Cs2 F6 Se1 (No. 225) / r2SCAN+rVV10 / magnetic moment per atom 0.0 Bohr magnetons per atom
As2 Pd1 Sr1 (No. 47) / r2SCAN+rVV10 / D_calc 5.94 g/cc / energy relative to the most stable decomposition products 100 meV/atom / cohesive energy 3.92 eV per atom / DOS at EF 0.36 per eV per atom